DFT results

PBE+D3(BJ) gives TeI$_{2}$ (P4$_{2}$/mnm) a volume per atom of 46.5 Å³ per atom.

DFT (PBE) predicts that MnFeNi$_{2}$ (C2/m) (-1% uniaxial strain along [100]) (remark: not the ground state) has a volume per atom of 11.2 Å³ per atom.

DFT (PBE) predicts that SnGeSi (Pm) has a volume per atom of 26.4 Å³ per atom.

PET-OMAD-S+D3(BJ) (machine-learned potential) gives InAl$_{2}$GaPAs$_{3}$ (Pm) (+1% biaxial strain in the (001) plane) a volume per atom of 23.0 Å³ per atom.

SevenNet-0 (machine-learned potential) predicts that Fe$_{3}$NiB$_{4}$ (Pmn2$_{1}$) has a volume per atom of 7.9 Å³ per atom.

PET-OMat-S (machine-learned potential) predicts that C2PrRh3 (P6/mmm) has a volume per atom of 13.2 Å³ per atom.

r2SCAN+D3(BJ) gives Al$_{8}$Te$_{2}$Se$_{3}$S$_{3}$ (Cm) a volume per atom of 25.3 Å³ per atom.

optB88-vdW predicts that AgNi$_{2}$Al (F-43m) (at 3 GPa) has a volume per atom of 12.9 Å³ per atom.